Calculated properties

rev-vdW-DF2 run on reaction 1/2 Co2(CO)8(g) + 2 SiH4(g) → CoSi2(s) + 4 CO(g) + 4 H2(g) (remark: this method missed its lab check, putting depositions too far uphill) finished: E_elec(products) − E_elec(reactants) = 1.43 eV, reaction Gibbs energy at 200 °C with all gaseous species at partial pressures of 1 bar = -2.24 eV, reaction Gibbs energy at 300 °C with all gaseous species at partial pressures of 1 bar = -2.94 eV, reaction Gibbs energy at 400 °C with all gaseous species at partial pressures of 1 bar = -3.63 eV